| compound | system | functional | remark | result |
|---|---|---|---|---|
| amorphous mixed oxide of indium, gallium and zinc in the atomic proportions 1:2:1 | O atom (bonded to 1 In and 2 Ga; 3.76 Å from the defect) at interstitial H (charge +1; as a hydroxyl; nearest metals Ga at 2.4 Å, Zn at 2.6 Å, Ga at 2.7 Å, Ga at 3.3 Å and In at 3.4 Å) | HSE06 on r²SCAN geometries | such values missed their lab check; a learned potential made the glass | nuclear quadrupole coupling constant C_Q of ¹⁷O 6.32 MHz |
| amorphous ternary oxide containing indium and gallium in a mole ratio of 2 to 1 | O atom (bonded to 3 In and 1 Ga; to 2 In and 1 Ga without the defect; 2.97 Å from the defect) at interstitial H (charge -1; as H on metal; nearest metals In at 1.9 Å, In at 1.9 Å, Ga at 2.6 Å, In at 3.2 Å and Ga at 3.3 Å) | LAK on r²SCAN geometries | such values missed their lab check; a learned potential made the glass; usually not the lowest form at this charge; includes a lasting rearrangement of the glass | nuclear quadrupole coupling constant C_Q of ¹⁷O -2.01 MHz |
| amorphous Ga-Zn oxide (Ga:Zn = 5:1) | O atom (bonded to 3 Ga; 3.70 Å from the defect) at interstitial H (charge +1; as a hydroxyl; nearest metals Ga at 2.4 Å, Ga at 2.4 Å, Ga at 2.6 Å, Zn at 2.7 Å and Zn at 3.1 Å) | HSE06 on r²SCAN geometries | such values missed their lab check; a learned potential made the glass; the sign means little, as η is near 1 | nuclear quadrupole coupling constant C_Q of ¹⁷O 3.71 MHz |
| amorphous InGaZnO4 | O atom (neighbours Zn at 1.89 Å (which has 4 O), Zn at 1.94 Å (3 O), In at 2.05 Å (4 O), Zn at 2.33 Å (5 O); 3.89 Å from the defect) at an O vacancy with one H 2.7 Å away (charge -1; as H on metal; the missing O was bonded to 1 In and 3 Zn; the metals nearest to the vacant site are In at 1.4 Å, Zn at 2.2 Å, Zn at 2.4 Å, Zn at 3.0 Å and In at 3.2 Å) | LAK on r²SCAN geometries | such values missed their lab check; a learned potential made the glass; metals trap two of the electrons, and in HSE06 such forms are almost never as stable as charge +1; includes a lasting rearrangement of the glass | nuclear quadrupole coupling constant C_Q of ¹⁷O 3.81 MHz; asymmetry parameter of the nuclear quadrupole interaction 0.77 |